When LaRhBi [#216] is calculated with r²SCAN+rVV10 (remark: the magnetic order is undecided), the maximum local moment m<sub>max</sub> is 0.18 μB, the magnetisation μ<sub>0M</sub> is 0.06 T, the magnitude of the spin polarization at the Fermi level is 29 % and the energy of the lowest non-ferromagnetic order relative to the ferromagnetic state is 1.2 meV per magnetic atom.
We ran DFT (r2SCAN) on cubic PbMoO<sub>3</sub> and found that its maximum local moment m<sub>max</sub> is 0.84 μB, its magnetisation μ<sub>0M</sub> is 0.00 T, its magnitude of the spin polarization at the Fermi level is 0.0 % and its energy of the lowest non-ferromagnetic order relative to the ferromagnetic state is -145 meV per magnetic atom.
We ran DFT (r2SCAN) on LiNiO2 [C2/m] (remark: the magnetic order is undecided) and found that its maximum local moment m<sub>max</sub> is 0.82 μB, its magnetisation μ<sub>0M</sub> is 0.35 T and its energy of the lowest non-ferromagnetic order relative to the ferromagnetic state is 1 meV per magnetic atom.
We ran DFT (r2SCAN) on CuMn<sub>2</sub>InS<sub>4</sub> [#6] and found that its maximum local moment m<sub>max</sub> is 4.13 μB, its magnetisation μ<sub>0M</sub> is 0.00 T and its energy of the lowest non-ferromagnetic order relative to the ferromagnetic state is -120 meV per magnetic atom.
When Cr2Se2BrCl [Pmm2] is calculated with r²SCAN+rVV10 (remark: the magnetic order is undecided), the maximum local moment m<sub>max</sub> is 2.89 μB, the magnetisation μ<sub>0M</sub> is 0.52 T and the energy of the lowest non-ferromagnetic order relative to the ferromagnetic state is 0.0 meV per magnetic atom.
We ran DFT (r2SCAN) on Ba<sub>2</sub>Sr<sub>3</sub>Zn<sub>7</sub> [#189] (remark: the magnetic order is undecided) and found that its maximum local moment m<sub>max</sub> is 0.05 μB, its magnetisation μ<sub>0M</sub> is 0.02 T and its magnitude of the spin polarization at the Fermi level is 27 %.
We ran DFT (r2SCAN) on B2 NbRu and found that its maximum local moment m<sub>max</sub> is 0.43 μB, its magnetisation μ<sub>0M</sub> is 0.18 T, its magnitude of the spin polarization at the Fermi level is 50 % and its energy of the lowest non-ferromagnetic order relative to the ferromagnetic state is 17 meV per magnetic atom.
We ran DFT (r2SCAN) on Fe<sub>3</sub>Sn<sub>2</sub>Ge [#191] and found that its maximum local moment m<sub>max</sub> is 2.58 μB, its magnetisation μ<sub>0M</sub> is 0.80 T, its magnitude of the spin polarization at the Fermi level is 15 % and its energy of the lowest non-ferromagnetic order relative to the ferromagnetic state is 23 meV per magnetic atom.
When HgMnF<sub>6</sub> [#148] is calculated with r²SCAN+U, the maximum local moment m<sub>max</sub> is 2.51 μB, the magnetisation μ<sub>0M</sub> is 0.33 T and the energy of the lowest non-ferromagnetic order relative to the ferromagnetic state is 1 meV per magnetic atom.
When CaMnPtGe<sub>2</sub> [#129] is calculated with DFT (r2SCAN), the maximum local moment m<sub>max</sub> is 3.84 μB, the magnetisation μ<sub>0M</sub> is 0.00 T, the magnitude of the spin polarization at the Fermi level is 0.0 % and the energy of the lowest non-ferromagnetic order relative to the ferromagnetic state is -153 meV per magnetic atom.
We ran r²SCAN+U on LiNi<sub>2</sub>CrO<sub>4</sub> [#139] and found that its maximum local moment m<sub>max</sub> is 2.44 μB, its magnetisation μ<sub>0M</sub> is 0.00 T and its energy of the lowest non-ferromagnetic order relative to the ferromagnetic state is -97 meV per magnetic atom.
When Rh<sub>2</sub>NbSn [#139] is calculated with DFT (r2SCAN) (remark: the magnetic order is undecided), the maximum local moment m<sub>max</sub> is 0.20 μB, the magnetisation μ<sub>0M</sub> is 0.10 T, the magnitude of the spin polarization at the Fermi level is 21 % and the energy of the lowest non-ferromagnetic order relative to the ferromagnetic state is 1 meV per magnetic atom.